Calculated properties

orthorhombic WCr (001) surface (space group Imma, no. 74), 4.3 Å thin film | LDA | work function: 4.90 eV
cinnabar-type HgSe (space group P3221, no. 154), Na incorporated on the Hg sublattice (Na_Hg), substitution level 1/12 | PBEsol | substitutional energy: -0.69 eV
PdPtAuZn (space group I4/mmm) | r2SCAN | electronic DOS in a window of about ±0.4 eV centered on the Fermi energy: 0.327 states/eV per atom | enthalpy of mixing ΔH_mix from the P4/mmm end members Pd2AuZn and Pt2AuZn: -6.996 meV per atom
Ta3WMo8 (space group Immm), (001) surface, 9.5 Å film | r2SCAN | surface energy γ: 3.64 J/m2
Sr4NbSb3O14 (space group Cm) | PBEsol (remark: doubtful) | hole effective mass mh* harmonically averaged over directions: 1.579 m_0
tetragonal W4Os8GaSn3 (space group I4/mmm, no. 139) | PBEsol | ΔHf: 0.21 eV/atom
Ni3CuAl2 (space group P4/mmm), (110) surface, 6.1 Å film | PET-OMat-S (machine-learned potential) | surface energy γ: 1.63 J/m2
monoclinic Ni8Ga2Sb (space group C2/m, no. 12) | PET-OMat-S (machine-learned potential) (remark: without LO-TO splitting) | highest phonon wavenumber at q = 0 (without LO–TO splitting): 257 cm⁻¹
tetragonal TiAl8 (110) surface (space group I4/mmm, no. 139), 12.2 Å thin film | LDA | electronic DOS in a window of about ±0.2 eV centered on the Fermi energy: 0.564 states/eV per atom
monoclinic CaV2O5 (space group P21/m, no. 11), Ir incorporated on the Ca sublattice (Ir_Ca), substitution level 1/4 | r2SCAN | total spin magnetic moment of the cell: 1 Bohr magnetons | largest single-site spin moment (m_max): 0.783 Bohr magnetons
Zr2IrNi3Si4 (space group P-4m2), Hf substituting for Zr, 1 in 8 | PBEsol | electronic DOS in a window of about ±0.4 eV centered on the Fermi energy: 0.414 states/eV per atom
trigonal Ga3P2As (space group P3m1, no. 156), Sn incorporated on the Ga sublattice (Sn_Ga) (site 2 of 6), substitution level 1/24 | M06-SX (remark: doubtful) | theoretical max. energy gap near EF: 1.193 eV | total spin magnetic moment of the cell: 0.000 Bohr magnetons | largest single-site spin moment (m_max): 0.000 Bohr magnetons
monoclinic Y2Sc3InN6 (space group P2/m, no. 10), As incorporated on the N sublattice (As_N) (next to 4 Sc and 2 Y), substitution level 1/12 | r²SCAN+D3(BJ) | theoretical max. energy gap near EF: 0.465 eV | theoretical HOMO-LUMO gap: 0.465 eV
trigonal Y3SeS2 (space group P-3m1, no. 164) | WC | electronic DOS in a window of about ±0.4 eV centered on the Fermi energy: 0.485 states/eV per atom
monoclinic AcHO2 (100) surface (space group P21/m, no. 11), 17.3 Å thin film | LDA | ionization energy: 4.73 eV
MgV2O4 (space group I41/amd), Cr substituting for V, 1 in 8 | r2SCAN (remark: doubtful: the cells may differ in a second way, such as a distortion that only some of them made, so their differences needn't come from the stated change) | electronic DOS in a window of about ±0.4 eV centered on the Fermi energy: 0.182 states/eV per atom
Mo2SSe2Te (space group Cm) | rVV10 | ΔHf: -0.57 eV/atom
tetragonal Ca2RhAgN (space group P4/mmm, no. 123) | HSE06 | electronic DOS in a window of about ±0.4 eV centered on the Fermi energy: 0.314 states/eV per atom
monoclinic MoAs2 (010) surface (space group C2/m, no. 12), 9.8 Å thin film | r2SCAN | surface energy γ: 1.47 J/m2
tetragonal Nb2CuSn (space group P4/mmm, no. 123), neutral Cu vacancy (V_Cu), vs. pure elements, 32 atoms/cell | PBEsol+SOC (remark: doubtful: it includes the strain energy of another functional's geometry) | defect formation energy: 1.75 eV
tetragonal Zr2Si (space group I4/mcm, no. 140), Ti incorporated on the Si sublattice (Ti_Si), substitution level 1/8 | r²SCAN-L | electronic DOS in a window of about ±0.4 eV centered on the Fermi energy: 0.772 states/eV per atom
Hf3ZrNi4Ga2Bi2 (space group C2) | SG4 | theoretical bandgap: 0.36 eV
rhombohedral BaTiO3 (space group R3m, no. 160), Na incorporated on the Ti sublattice (Na_Ti), substitution level 1/7 | MACE-MPA-0 (machine-learned potential) | substitutional energy: 8.86 eV
chalcopyrite InGaSb2 | r²SCAN+rVV10 | theoretical bandgap: 0.18 eV [experimental value: Ga0.5In0.5Sb (alloy, F-43m): band gap = 0.34 eV]
Ni6GeTe2 (space group I4mm) | AM05 | electronic DOS in a window of about ±0.4 eV centered on the Fermi energy: 0.688 states/eV per atom
Hf2NiAsP (space group P63/mmc), (10-10) surface, 6.5 Å film | r2SCAN | surface energy γ: 1.89 J/m2
tetragonal TiRu5Al4 (110) surface (space group P4/mmm, no. 123), 8.5 Å thin film | HSE06 | work function: 4.77 eV
K3NbSe2Te2 (space group Fmm2), (110) surface, 16.2 Å film | r2SCAN | ionization energy: 5.36 eV
monoclinic CoPdNi2Si4 (space group Pm, no. 6), Pt incorporated on the Ni sublattice (Pt_Ni) (6-fold site), Pt doping level: 12.5% | r2SCAN | electronic DOS in a window of about ±0.4 eV centered on the Fermi energy: 0.263 states/eV per atom
hexagonal BaMg2 (10-10) surface (space group P63/mmc, no. 194), 17.0 Å thin film | LDA | electronic DOS in a window of about ±0.2 eV centered on the Fermi energy: 0.832 states/eV per atom
monoclinic Ta2TiNb3W8Cr2 (space group Pm, no. 6) | PET-OMat-S (machine-learned potential) | ΔHf: 0.01 eV/atom
SrVO3 (space group P21/m), (010) surface, 7.9 Å film | r2SCAN | surface energy γ: 0.71 J/m2